compound, symmetry, system, method, remark, substitution energy [eV]
La2Ni4GeP3, Cmm2, "Sb substituting for P (site 3 of 3), 1 in 9", AM05, doubtful: it includes the strain energy of another functional's geometry, 0.94
Cu2HgSiS4, "Pmn2_1, #31", "Cr on the Si site (Cr_Si), 1 of 4 replaced", PBEsol, -, 0.82
Mg6Si2N, "Fm-3m, #225", "Cd on the Mg site (Cd_Mg), 1 of 48 replaced", HSE06, doubtful: it includes the strain energy of another functional's geometry, 0.93
Mg4Ag2Cu, "R-3m, #166", "Sn on the Mg site (Sn_Mg) (11-fold site), 1 of 16 replaced", MS1, doubtful: it includes the strain energy of another functional's geometry, -0.23